1. amorphous SiSb$_6$S$_3$: r2SCAN+rVV10 (remark: a learned potential made the glass) density 4.734 g/cm³, Young's modulus 24.3 GPa, mean coordination 2.88, mean bond length 2.640 Å, formation energy -0.144 eV/atom
2. amorphous Al-Y-Si-Ti-O (cation ratio Al:Y:Si:Ti = 40.5:36:14.5:9): a learned potential density 3.828 g/cm³, number density 78.18 atoms/nm³, mean coordination of the cations 5.241
3. amorphous Si-La-Ti-Y-O (cation ratio Si:La:Ti:Y = 50:29:16:5): r2SCAN with HSE06's shift (remark: a learned potential made the glass) calculated Tauc gap 4.64 eV, refractive index at 633 nm 1.814
4. amorphous Hf-Ta-O (cation ratio Hf:Ta = 69:31): r2SCAN (remark: a learned potential made the glass) static dielectric constant 19.5
5. amorphous Zr-Hf-La-O (cation ratio Zr:Hf:La = 50:42:8): r2SCAN with HSE06's shift (remark: a learned potential made the glass) calculated Tauc gap 5.24 eV, refractive index at 633 nm 2.133
6. amorphous Si-Na-O (cation ratio Si:Na = 75:25): r2SCAN+rVV10 (remark: a learned potential made the glass) density 2.393 g/cm³, Young's modulus 59.7 GPa, mean coordination of the cations 4.29, mean bond length 1.869 Å, formation energy -2.87 eV/atom
7. amorphous Zr-doped La$_2$O$_3$ (13 cation % Zr): r2SCAN+rVV10 (remark: a learned potential made the glass) density 6.139 g/cm³, Young's modulus 72.5 GPa, mean coordination of the cations 6.44, mean bond length 2.419 Å, formation energy -3.67 eV/atom
8. amorphous Zr-La-Hf-O (cation ratio Zr:La:Hf = 50:40:10): r2SCAN+rVV10 (remark: a learned potential made the glass) density 6.204 g/cm³, Young's modulus 109 GPa, mean coordination of the cations 6.63, mean bond length 2.281 Å, formation energy -3.72 eV/atom
9. iron-cobalt-boron-carbon glass (62 at.% Fe, 15 at.% Co, 15 at.% B and 8 at.% C): r2SCAN (remark: a learned potential made the glass) density 7.462 g/cm³, mean coordination 11.8, mean bond length 2.440 Å, formation energy 0.0898 eV/atom
10. amorphous germanium-antimony-tellurium-selenium (6 at.% Ge, 32 at.% Sb, 12 at.% Te and 50 at.% Se): r2SCAN with HSE06's shift (remark: a learned potential made the glass; this method failed a lab check: Tauc gap, between like materials) calculated Tauc gap 1.28 eV
11. amorphous Sb21Si15Te64: r2SCAN with HSE06's shift (remark: a learned potential made the glass) refractive index at 1550 nm 3.853
12. amorphous GeTeSe$_2$: r2SCAN with HSE06's shift (remark: a learned potential made the glass; this method failed a lab check: Tauc gap, between like materials) calculated Tauc gap 1.13 eV
13. amorphous Fe72B22Cr6: r2SCAN (remark: a learned potential made the glass) density 7.229 g/cm³, mean coordination 12.2, mean bond length 2.469 Å, formation energy 0.0543 eV/atom
14. amorphous Zr65Ti22Bi13 oxide: r2SCAN+rVV10 (remark: a learned potential made the glass) density 5.697 g/cm³, Young's modulus 120 GPa, mean coordination of the cations 6.22, mean bond length 2.125 Å, formation energy -3.33 eV/atom
15. amorphous Si$_{29}$Ca$_{13}$O$_{31.9}$N$_{26.1}$: r2SCAN (remark: a learned potential made the glass) static dielectric constant 9.42
16. amorphous gallium-tellurium-selenium (8 at.% Ga, 56 at.% Te and 36 at.% Se): r2SCAN with HSE06's shift (remark: a learned potential made the glass) refractive index at 1550 nm 4.147
17. amorphous Si$_{0.5}$N$_{0.5}$:H (40 at.% H, density 2.188 g/cm³): r2SCAN+rVV10 (remark: a learned potential made the glass) Young's modulus 88.8 GPa, mean coordination 3.59, mean bond length 1.755 Å, formation energy -0.584 eV/atom, pressure 2.7 GPa
18. amorphous Ti80Nb20 oxide: r2SCAN (remark: a learned potential made the glass) static dielectric constant 31.0
19. amorphous La-Nb-Ti-O (cation ratio La:Nb:Ti = 54:36:10): r2SCAN with HSE06's shift (remark: a learned potential made the glass) calculated Tauc gap 4.67 eV, refractive index at 633 nm 2.109
20. amorphous Ta-Bi-Pb-O (cation ratio Ta:Bi:Pb = 50:44:6): r2SCAN with HSE06's shift (remark: a learned potential made the glass) calculated Tauc gap 3.87 eV, refractive index at 633 nm 2.272
21. amorphous gallium-germanium-arsenic-sulfur (14 at.% Ga, 32 at.% Ge, 14 at.% As and 40 at.% S): a learned potential density 3.892 g/cm³, number density 41.61 atoms/nm³, mean coordination 3.171
22. amorphous germanium-silicon-tellurium-sulfur (5 at.% Ge, 5 at.% Si, 45 at.% Te and 45 at.% S): r2SCAN with HSE06's shift (remark: a learned potential made the glass; this method failed a lab check: Tauc gap, between like materials) calculated Tauc gap 0.886 eV
23. amorphous arsenic-selenium-sulfur (40 at.% As, 12 at.% Se and 48 at.% S): r2SCAN (remark: a learned potential made the glass) static dielectric constant 9.54
24. amorphous Si$_{20}$Al$_{16}$B$_4$O$_{39.6}$N$_{20.4}$: r2SCAN+rVV10 (remark: a learned potential made the glass) density 2.746 g/cm³, Young's modulus 143 GPa, mean coordination of the cations 4.00, mean bond length 1.725 Å, formation energy -2.28 eV/atom